Task: estimate the r²SCAN+rVV10 result for Fdd2 Au2O3(010) on P63/mmc LiNbO2(0001).
Answer: ideal work of separation (W_sep) 2.05 J/m², minimum distance across the interface d_min 1.80 Å and interface dipole Δ 4.75 eV